Computed values

| crystal | space group | system | functional | remark | static dielectric constant ε0 | measured |
|---|---|---|---|---|---|---|
| K2ScSbTe3S | Pm | +2.4% uniaxial strain along [001], other dimensions held | r2SCAN | - | 21.3 | - |
| cubic NbInO4 | F-43m, no. 216 | on the lattice of YNbO4 | PBEsol | - | 4.5 | - |
| orthorhombic GeGa2O4 | Ama2, no. 40 | +2% biaxial strain in the (010) plane | r2SCAN | - | 9.0 | - |
| rhombohedral SrRaSTe | R3m, no. 160 | - | PBEsol | - | 13.3 | - |
| Ba2GeS4 | Ama2 | - | r2SCAN | - | 11.0 | - |
| tetragonal AlCs2Cl5 | I4mm, no. 107 | - | r2SCAN+D4 | - | 4.7 | - |
| monoclinic Lu2YK3Te6 | C2/m, no. 12 | - | PBEsol | - | 13.3 | - |
| trigonal NbHfLaO6 | P-31c, no. 163 | -1% biaxial strain in the (0001) plane | PBEsol | - | 28.7 | - |
| trigonal LaCsSe2O8 | P-3m1, no. 164 | on the lattice of CsLaS2O8 | PBEsol | - | 7.0 | - |
| SrB2S4 | Cccm | - | PBEsol | - | 8.3 | - |
| NaAlAsH | P63mc | - | PBEsol | - | 11.1 | - |
| tetragonal KHI2 | I4/mcm, no. 140 | +1.5% biaxial strain in the (001) plane | PBEsol | - | 9.4 | - |
| trigonal ThNa2P2 | P-3m1, no. 164 | +1.5% uniaxial strain along [0001] | r2SCAN | - | 20.5 | - |
| wurtzite GaP | - | at 2 GPa | PBEsol+D4 | - | 11.8 | GaP (zincblende, F-43m) at ambient pressure: static permittivity 11.1 (300 K) |
| hexagonal Sr3Na3P2Sb | P-62m, no. 189 | - | PBEsol | doubtful | 20.2 | - |
| thortveitite-type Y2Si2O7 | - | +2% biaxial strain in the (001) plane | r2SCAN | - | 9.1 | - |
| Ba3BrCl5 | Amm2 | - | r2SCAN | - | 11.5 | - |
| orthorhombic TiZnO3 | Cmc21, no. 36 | - | r2SCAN+D3(BJ) | - | 103.8 | TiZnO3 (R-3): static permittivity 19 (ceramic, at 10 GHz) |
| monoclinic MgH4O2I2 | C2/m, no. 12 | - | r2SCAN | - | 5.7 | - |
| tetragonal InCuZnMgS4 | I-4, no. 82 | +2.25% shear strain between [001] and [110] | r2SCAN | - | 8.7 | - |
| orthorhombic AgK3Rb2O2Te | Pmm2, no. 25 | +3% biaxial strain in the (100) plane, other dimensions held | PBEsol | - | 9.2 | - |
| CaBi2ZrO6 | R3 | at 6 GPa | r2SCAN | - | 37.4 | - |
| tetragonal CaCsP | P4/nmm, no. 129 | at 4 GPa | PBEsol | - | 11.0 | - |
| monoclinic Ca6S5Se | C2/m, no. 12 | at 4 GPa | PBEsol | - | 10.8 | - |
| orthorhombic TiLiKRbOF5 | Imm2, no. 44 | - | PBEsol | - | 11.7 | - |
| NaSrAs | F-43m | - | r2SCAN | - | 9.3 | - |
| Na2MgHgF6 | R3 | +0.5% uniaxial strain along [1-100] | r2SCAN | - | 6.4 | - |
| monoclinic K2HOCl | P21/m, no. 11 | - | PBEsol | - | 6.8 | - |
| CsInCl2 | C2/c | - | r2SCAN | - | 11.2 | - |
| SrZrF6 | Fm-3m | - | r2SCAN | - | 5.1 | - |
| rhombohedral ordered BaTe0.25Se0.75 | R-3m, no. 166 | - | PBEsol | - | 13.7 | - |
| orthorhombic Pb2Sb2O4BrCl | Amm2, no. 38 | +1.6% uniaxial strain along [001] | r2SCAN | - | 28.0 | - |